Computed values

Measurements on ZrO2 (phase not stated) find a bulk modulus of 212 GPa. With PBEsol, we obtain for rutile-type ZrO₂ (P4₂/mnm) a bulk modulus of 211 GPa. Calculations on BiPb₂Sr (P4/mmm) ((110)-plane biaxial strain: +1.6%) with PET-OMat-S (machine-learned potential) yield an atomic volume of 33.3 Å3/atom. Calculations on Sr2LuWO6 (C2/m) with r²SCAN+D3(BJ) yield a formation energy per atom of -3.15 eV atom⁻¹. Calculations on Ca₃As₂P (P-62m) (under uniaxial strain of +1.5% in the [0001] direction, other dimensions fixed) with SevenNet-0 (machine-learned potential) yield a lowest optical phonon frequency at Γ (imaginary shown as negative) of 69.81 cm-1. With SevenNet-l3i5 (machine-learned potential), we obtain for Au₅Co (Cmmm) (remark: not the ground state; doubtful: it relaxed to a cell whose proportions differ from the given one's by over 8%) a bulk modulus of 146 GPa. With r²SCANh, we obtain for Fr4AuBr3 (Cmmm) a theoretical electronic band gap of 3.87 eV. Calculations on Cu2InBTeSe3 (P1) with r²SCAN+SOC (remark: doubtful: it includes the strain energy of another functional's geometry) yield a formation energy per atom of -0.26 eV atom⁻¹. Calculations on PbS₂ (Pa-3) with rev-vdW-DF2 yield an atomic volume of 28.4 Å3/atom. With PET-OMAD-S (machine-learned potential), we obtain for Be₃MgO₄ (P6₃mc) an atomic volume of 8.0 Å3/atom. With r2SCAN, we obtain for In₂LiNaSe₄ (I-4) an orientationally averaged effective hole mass (harmonic average) of 0.575 m_e. With RS-DDH, we obtain for GeSi₅N₈ (F-43m) (uniaxially strained by -0.8% along [111]) a theoretical direct band gap of 5.125 eV. With r2SCAN, we obtain for PrCoCuB2 (F222) an average DOS within approximately ±0.4 eV of the Fermi level of 0.769 states/eV per atom, a spin polarisation near the Fermi level of 43.18 % and a largest single-site spin moment (m_max) of 2.112 μ_B. With r2SCAN, we obtain for CdNa₂Br₄ (Cmmm) an atomic volume of 29.3 Å3/atom. With PBEsol, we obtain for BaLa2Zn3 (P4/mmm) an atomic volume of 27.0 Å3/atom. With PBEsol, we obtain for Ru₂MoZr₃Si₃ (Amm2) an elastic-constant Debye temperature TD of 502.2 K. Calculations on Zr8AsP3 (I4mm) with MACE-MPA-0 (machine-learned potential) yield a bulk modulus of 167 GPa. With HSE06, we obtain for Ag6AsPS8 (Pm) (-0.8% uniaxial strain along [100]) a theoretical electronic band gap of 1.83 eV. With rVV10, we obtain for InPd₂Hf (Fm-3m) an average DOS within approximately ±0.2 eV of the Fermi level of 0.614 states/eV per atom, a Fermi-surface average of vF of 4.517 10⁵ m/s, a Voigt–Reuss–Hill shear modulus of 36.16 GPa, a Hill-averaged Young's modulus of 99.99 GPa, a C11 of 161.5 GPa and a C12 of 132.3 GPa. With r²SCAN+rVV10, we obtain for SnGeSb₂Te₅ (R3m) an atomic volume of 31.7 Å3/atom. With HSE06, we obtain for CaZrCo2 (P4/mmm) a net magnetic moment μ of 0.51 Bohr magnetons per atom. Calculations on In3Ga3S3TeSe2 (P31m) with PET-OMat-S+D3(BJ) (machine-learned potential) yield a formation energy per atom of -0.48 eV atom⁻¹. Calculations on Sn₂SeS₃ (R-3m) ((0001)-plane biaxial strain: -1.2%) with PBEsol yield a total energy per atom referenced to zero strain of 1.947 meV/atom and an avg. in-plane stress (+ = tension) of -1.115 GPa. With r²SCAN-L, we obtain for TiScN (P3m1) a formation energy per atom of -1.31 eV atom⁻¹. Calculations on MoN₂F₄ (P-1) (under uniaxial strain of +1.6% in the [100] direction, other dimensions fixed) with rMS-RPBEl yield a largest single-site spin moment (m_max) of 1.745 μ_B. With LDA, we obtain for CsCl-type InRh ((110)-plane biaxial strain: -1.6%) a lowest optical phonon frequency at Γ (imaginary shown as negative) of 173.8 cm-1. With DD-RSH-CAM, we obtain for BaCaAg4S4 (C2/m) a theoretical direct band gap of 2.127 eV. Calculations on Hf2GaN (R3m) with SCAN yield an atomic volume of 15.1 Å3/atom. With PBEsol, we obtain for Zn₂MgSr (R-3m) (remark: without LO-TO splitting) an ω_max(Γ) of 281 cm-1. Calculations on HfZr3V4Ge4 (I4mm) with HSE06 yield a theoretical electronic band gap of 0.00 eV. With r2SCAN, we obtain for CsAuS2 (P4/mbm) an orientationally averaged effective hole mass (harmonic average) of 1.176 m_e. With PET-OMat-S (machine-learned potential), we obtain for CuLaTe (P-6m2) (remark: without LO-TO splitting) an ω_max(Γ) of 182 cm-1. With MACE-MPA-0 (machine-learned potential), we obtain for Hg₃ZnS₄ (I-42m) a lowest optical phonon frequency at Γ (imaginary shown as negative) of 29.68 cm-1.